DFT results

FeCl2 in its bulk form (C2/m), etch reaction FeCl2(s) + 2 Hacac(g) → Fe(acac)2(g) + 2 HCl(g) by r²SCAN+rVV10 -> ΔE_rxn per atom removed (overall reaction) 1.57 eV
isolated slab with 6 metal-atom layers built from bulk ferroelectric Pca21 HfO2 in the (001) orientation, polar axis c, at +3% biaxial strain, bare, faces named by its polarization as cut by HSE06 on r²SCAN+rVV10 geometries (remark: not checked against measurements; the film left that phase as it relaxed, and what it became depends on the search) -> surface excess energy per unit area, averaged over both sides and referenced to the equally strained crystal 1.307 J/m^2, ΔE vs. unstrained bulk m-phase (P21/c) 527.6 meV per cation, electron potential energy in vacuum outside the positive polar surface minus that outside the negative one 0.00 eV
single K atom adsorbed on a suspended 2H-WS2 monolayer by HSE06 (remark: a carrier spreads over the cell; such sites, shapes and spins missed their lab check) -> total magnetic moment (spin only) in charge state 0 1 Bohr magnetons, minimum K–S distance for defect charge 0 3.13 Å, height of the K atom above the outermost atomic plane (q = 0) 2.51 Å, Bader charge on K (q = 0) 0.91 e
five-coordinate site of α-AlF3(01-12), reaction Al* + 3 F* + H(Me2amd)(g) → Al vacancy + AlF2(Me2amd)(g) + HF(g) (Me2amd = N,N'-dimethylacetamidinate) at a top Al atom (originally bonded to 5 F), 1.92 nm² cell by ωB97M-V//r²SCAN+rVV10 (remark: r2SCAN+rVV10 missed its lab check on which materials etch) -> ΔE_rxn per atom removed (overall reaction) 5.07 eV
Ru(CH2CCH2)* → Ru* + CH2CCH2* on the Ru(0001) surface by rev-vdW-DF2 -> r(Ru···C) of the scissile bond in the transition structure 2.35 Å, ν_imag of the transition state (magnitude, slab frozen) 122 cm^-1, net adsorbate charge at the transition state from Bader analysis -0.45 e, zero-point vibrational energy correction to the forward reaction barrier -0.02 eV
H at an interstitial site in amorphous In-Ga-Zn oxide (In:Ga:Zn = 2:1:1 at. ratio), 171-atom sample no. 7 by r²SCAN + transition-state theory (remark: a learned potential made the glass; not checked against measurements) -> proton/deuteron diffusivity ratio (100 °C) 1.4, proton/deuteron diffusivity ratio (200 °C) 1.4, proton/deuteron diffusivity ratio (300 °C) 1.4, proton/deuteron diffusivity ratio (400 °C) 1.4
Ruddlesden-Popper Ca4Hf3O10, stress-free, space group P21/c by r²SCAN+rVV10 (remark: not checked against measurements; the Ruddlesden-Popper cell can't hold tilts that may lower it) -> mean bond distance around Ca 2.403 Å, minimum bond length around Ca 2.248 Å, effective coordination number (ECoN) of Ca 5.8, maximum displacement d_max of Ca from its ideal site 0.33 Å, mean bond distance around Hf 2.080 Å, minimum bond length around Hf 2.054 Å
clean (101) facet of anatase TiO2, reaction HfCl3* → HfCl2* + Cl* (further dissociation; following HfCl4 → HfCl3* + Cl*; the grafted Hf is bonded to three O of the surface), 1.16 nm² cell by RPBE//r²SCAN+rVV10 (remark: not checked against measurements) -> E_act 0.23 eV, energy barrier of the reverse step 0.06 eV
pristine copper (111) substrate, N atom (bonded to 2 C and Si, and to Cu of the surface) of intact adsorbed SiMe3(NMe2), coverage 1.14 per nm² by r²SCAN on r²SCAN+rVV10 geometries (remark: the hole is probably overscreened in this small cell) -> QTAIM charge of N in the presence of the core hole, including the hole's charge -1.30 e, increase in the adsorbate's Bader electron population with the core hole (an overestimate of the charge transfer) 0.36
monoclinic gallium oxide, As_O, charge 0, spin 1/2, on the O site with 3 Ga at a mean 1.91 Å, about Cs symmetry, nucleus: Ga with 5 O at 1.94 to 2.17 Å and 1 As at 2.34 Å, 2.34 Å from the atom with the most spin, mean of 2 alike by HSE06 (remark: this charge is never the stable one) -> e²qQ/h for ⁶⁹Ga -31.6 MHz, EFG asymmetry parameter η 0.23, Voronoi spin population of the atom 0.025 electrons, site-projected net spin of s character (PAW sphere) 0.004 electrons, p contribution to the site's PAW-sphere spin magnetisation 0.006 electrons, atomic d spin population ρd (PAW sphere) 0.004 electrons
La2Li2Ge3 (Cmcm, No. 63), r2SCAN structure, axes a < c < b by HSE06 -> G/A (ballistic) across (111) 0.110 ×10¹⁵ S/m²
OH-terminated amorphous SiO2 (4.1 OH nm⁻²), tricarbonyl(trimethylenemethane)ruthenium adsorbed on a full inhibitor layer of (dimethylamino)trimethylsilane (bound by SiMe3(NMe2) + H* → SiC3H9* + C2H7N; 2.8 per nm²), 1.45 nm² cell by HSE06-D3(BJ)//r²SCAN+rVV10 (remark: not checked against measurements; one patch of a glass that a learned potential made; the slab has a lower form) -> molecular E_ads, negative for exothermic adsorption -0.57 eV
the aqueous cleavage of the Ga-O bond of Ga(OH)2(H2O)-OGa(OH)2(H2O) (a cluster model of Ga2O3) by NH2OH (by its O), 3 further explicit waters, etchant at 1 mol/L, a path on which the metal first binds the new group by r²SCAN-D4/SMD//B3LYP-D4 (remark: this method missed its lab check; the change with temperature is unreliable; the metal has fewer neighbors than in many solids, so may react far more easily than its film; the metal may hold too few waters; ωB97M-V's barriers on metals are below measured ones; forms with a further bridge, which can be much lower, were left out) -> common logarithm of the transition-state theory (TST) rate per bond per second in 1 molar etchant at 80 °C 8.7
an adlayer of atomic I on Al-terminated RuAl(100), 1.07 nm² cell by RPBE//rev-vdW-DF2 (remark: not checked against measurements) -> E_form per adsorbate (mean, 0.9 nm⁻², I2(g) reference) -1.76 eV, E_form per adsorbate (mean, 1.9 nm⁻², I2(g) reference) -1.71 eV, E_form per adsorbate (mean, 2.8 nm⁻², I2(g) reference) -1.68 eV, E_form per adsorbate (mean, 3.7 nm⁻², I2(g) reference) -1.64 eV, E_form per adsorbate (mean, 4.7 nm⁻², I2(g) reference) -1.53 eV, E_form per adsorbate (mean, 5.6 nm⁻², I2(g) reference) -1.42 eV
elementary step CH3CH* + * → CH3C* + H* on Co(0001) by optB88-vdW//rev-vdW-DF2 (remark: not checked against measurements) -> reaction energy relative to isolated adsorbed species, without coadsorbate interactions -0.58 eV
(0001)-oriented LaF3 surface, ligand transfer F* + Sn(acac)2 → acac* + SnF(acac), which hands acac to a top La atom (originally bonded to 9 F), 1.33 nm² cell by r²SCAN+rVV10 (remark: the saddle covers only a later part of the step) -> zero-point energy correction to the activation barrier, relative to the adsorbed state 0.00 eV, ZPE correction to the transition-state energy (vs. separated reactants) -0.01 eV
clean (110) surface of molybdenum, reaction InMe3 → InCH3* + CH3* + CH3* (in which further bonds part too; InMe3 = trimethylindium), 1.12 nm² cell, gas at 10 Pa by transition-state theory on r²SCAN+rVV10 (remark: this method missed its lab check on sticking probabilities; an upper limit; no saddle was found; other bonds change too) -> log₁₀ of the net reaction rate per surface site (s⁻¹) at 150 °C, side reactions ignored 4.3, log₁₀ of the net reaction rate per surface site (s⁻¹) at 250 °C, side reactions ignored 4.3, log₁₀ of the net reaction rate per surface site (s⁻¹) at 350 °C, side reactions ignored 4.2, log₁₀ of the net reaction rate per surface site (s⁻¹) at 450 °C, side reactions ignored 4.2
zircon-type hafnium silicate, P_Si, charge 0, spin 1/2, about C2 symmetry, nucleus: Hf with 8 O at 2.11 to 2.28 Å, 3.72 Å from the atom with the most spin, mean of 2 alike by r²SCAN on HSE06 geometries (remark: this charge is never the stable one; the isotropic part lacks core polarization) -> isotropic component of the ¹⁷⁷Hf hyperfine tensor 4.53 MHz, axial hyperfine constant b of hafnium-177 with A∥ = a + 2b 0.30 MHz
reaction Al(acac)(CH3)2* → Al(CH3)2* + acac* on Rh(111), acac: acetylacetonate by harmonic transition-state theory on rev-vdW-DF2 (remark: this method missed its lab check on barriers) -> log10 of the backward rate constant in site⁻¹ s⁻¹ at 300 °C and unit coverages 10.7, base-10 logarithm of the reactive sticking coefficient at 300 °C 0.0
initially bare (10-10)-oriented GaN after a surface uptake of 6.1 × 10¹⁴ HF/cm², 0.99 nm² cell by HSE06//r²SCAN+rVV10 -> vacuum level shift relative to the unmodified surface, referenced to the electrostatic potential deep in the slab 2.15 eV
benzaldehyde adsorbed on bare β-Mo2N(001), coverage 0.69 per nm², intact by r²SCAN+rVV10 (remark: the surface is metastable, as it has a lower form) -> surface distortion energy 1.07 eV, adsorbate strain energy (distortion/interaction analysis) 2.56 eV, interaction term of the adsorption energy, with adsorbate and surface in their deformed geometries -7.75 eV, nonlocal dispersion contribution to the adsorption energy -0.85 eV
reaction W(Cp)* + H* → W* + CpH* on W(110) by harmonic transition-state theory on rev-vdW-DF2 (remark: this method missed its lab check on barriers; the saddle is only one stage's, and another may be higher; DFT didn't follow the whole path) -> log10(kf/s⁻¹) at 200 °C, per site at unit coverages -4.1, log10(kf/s⁻¹) at 300 °C, per site at unit coverages -1.3, log10(kf/s⁻¹) at 400 °C, per site at unit coverages 0.6, log10 of the backward rate constant in site⁻¹ s⁻¹ at 300 °C and unit coverages 4.9
diamond-cubic germanium, Sn_Ge–H_i center, net spin 1 μB at charge 0 and 0 μB at charge -1 by HISS (remark: one charge is never the lowest (negative U)) -> generalized coordinate change ΔQ, charge states 0/-1 2.43 amu^½ Å, ΔR_max between charge states 0 and -1 0.16 Å
silicon carbide (P6_3mc, No. 186), vacancy on the Si sublattice at the C core of the 30° Shockley partial in the basal plane, 4H polytype, Burgers vector 1/3⟨1-100⟩, line along ⟨11-20⟩, glide plane (0001), core structure: glide set, with its core atoms paired along the line, one defect per 12.3 Å of line by r2SCAN (remark: this method missed its lab check in Si; a neighbour fills the vacancy at the core or in the bulk) -> Eb to the dislocation (Eb > 0 attractive), EF − E_VBM = 0.44 eV 2.19 eV, Eb to the dislocation (Eb > 0 attractive), EF − E_VBM = 1.85 eV 2.87 eV
sapphire (alumina), C_Al–N_O center, charge +1, spin 1/2, about C1 symmetry, nucleus: O with 4 Al at 1.83 to 1.97 Å, 2.66 Å from the atom with the most spin by HSE06 (remark: this charge is never the stable one) -> smallest-magnitude principal value of the ¹⁷O hyperfine tensor -1.37 MHz, principal component of A(¹⁷O) with the second-largest magnitude -1.39 MHz, ¹⁷O A-tensor eigenvalue of largest magnitude -16.8 MHz, core correction A1c to the ¹⁷O Fermi-contact hyperfine coupling 4.00 MHz
an O vacancy near the interface of SiO2 on 4H-SiC(1-100), 3.2 Å into the amorphous SiO2 from interface 2, at a site bonded to 2 Si by TASK (remark: one site in one model; not converged with the cell's size; the same calculation in HSE06 missed its lab check) -> effective correlation energy U for defect charge q = +1 -1.17 eV
amorphous In-Ga oxide (In:Ga = 2:1), O atom (bonded to 1 In and 2 Ga; 2.71 Å from the defect) at interstitial H (charge -1; as H on metal; nearest metals Ga at 1.8 Å, In at 1.8 Å, In at 2.9 Å, Ga at 3.0 Å and Ga at 3.3 Å) by HSE06 on r²SCAN geometries (remark: such values missed their lab check; a learned potential made the glass; usually not the lowest form at this charge) -> ¹⁷O quadrupolar coupling constant C_Q 4.89 MHz
anatase-type TiO2 doped with 2 Ti-site P and 2 O-site N per 8 formula units, lowest arrangement found, stress-free, space group P21 by PBEsol (remark: not checked against measurements) -> lowest optical phonon frequency ω(Γ) for the 24-atom cell with no LO-TO correction 78 cm^-1, frequency of the highest zone-center optical mode (24 atoms per cell, no LO/TO splitting) 1171 cm^-1
gas-phase reaction Pd(MeCp)2 → Pd(MeCp) + MeCp by PBE0-D3(BJ) (remark: a ground state's spin is unsure) -> smallest Pd-C interatomic distance to the leaving ligand in the reactant 2.358 Å, maximum Pd-C distance to the leaving ligand in the reactant 2.370 Å, cumulative Wiberg-Mayer bond order of the leaving ligand to the remaining fragment 0.89, Bader charge of the leaving ligand in the reactant -0.25 e, unrelaxed electronic dissociation energy 278 kJ/mol
hydroxylated monoclinic ZrO2(-111), with 4.5 bridging OH per nm², Cl atom (bonded to Hf, and to Zr of the surface; one of 2 alike) of intact adsorbed HfCl4, coverage 0.75 per nm² by r²SCAN ΔSCF on r²SCAN+rVV10 geometries (remark: its lab check passed, but had no case like this; a bond of the surface opens) -> Cl 2p3/2 BE (vs. E_vac of the adsorbate-free surface, one-point calibration to experiment) 203.54 eV
clean Si0.75Ge0.25(001)-2×1, band of the Si-Si stretch of SiH3 bonded to Si (mixed with the motion of the slab's own bonds; one mode per cell) at the reacting site after the step SiH4(g) → SiH3* + H* (at the two atoms of one dimer (bare Si and bare Si)), 2.4 nm² cell by r²SCAN+rVV10 (remark: the product may have lower forms) -> ⟨d⟩ of the stretching bonds 2.334 Å, longitudinal interatomic force constant (Cartesian IFC) of the bond 9.1 eV/Å², relative contribution of the named vibration to the band 69 %
gaseous RhBr3, name: rhodium tribromide by ωB97X-D3(BJ) (remark: a ground state's spin is unsure) -> central atom–ligand distance d(Rh–Br) 2.288 Å, bromine–rhodium–bromine angle 101 deg